{"formula": "3C-SiC", "sg": "F4̄3m", "case": "P substituting for Si next to a Si vacancy (P_{Si}–V_{Si}), 3C polytype, charge -1, spin 1, about Cs symmetry, nucleus: Si with 4 C at 1.82 to 1.92 Å, 1.82 Å from the atom with the most spin, mean of 2 alike", "xc": "PBEsol on HSE06 geometries", "remark": "the isotropic part lacks core polarization", "isotropic ²⁹Si hyperfine coupling a [MHz]": 9.04, "axial ²⁹Si hyperfine coupling b (A∥ = a + 2b) [MHz]": -0.41}
{"formula": "diamond cubic Si", "sg": "Fd-3m", "case": "Zn on Si's site next to interstitial Li, charge 0, spin 1/2, about C1 symmetry, nucleus: Si with 3 Si at 2.33 to 2.37 Å, 1 Zn at 2.50 Å and 1 Li at 2.68 Å, with the most spin", "xc": "DFT-HSE06", "remark": "probably depends on the cell's size; the isotropic part lacks core polarization", "isotropic ²⁹Si hyperfine coupling a [MHz]": -73.6, "axial ²⁹Si hyperfine coupling b (A∥ = a + 2b) [MHz]": -26.4}